tetragonal Ga₃NP₂ (I4̄m2, #119), neutral Ga self-interstitial, supercell of 30 atoms | hybrid DFT (HSE06) | theoretical gap between filled and empty levels 0.529 eV | net spin moment of the cell 1 μB | largest spin moment on one atom 0.140 μB
monoclinic AgNCO (P2₁/m, #11), Ag-site Ni, 1 out of 8 | DD-RSH-CAM | theoretical gap between filled and empty levels 4.376 eV | net spin moment of the cell 1 μB | largest spin moment on one atom 1.049 μB
trigonal Ba₃ZrFe₂O₉ (P3̄m1, #164), O-site S (next to 2 Fe), 3.7% S substitution | DFT (r2SCAN) (remark: doubtful: the cells may differ in a second way, such as a distortion that only some of them made, so their differences needn't come from the stated change) | theoretical gap between filled and empty levels 0.000 eV
CdHg4Zn3Te8 (Cm), Ga substituting for Hg (site 1 of 4), 1 in 12 | DFT (r2SCAN) | theoretical gap between filled and empty levels 0.000 eV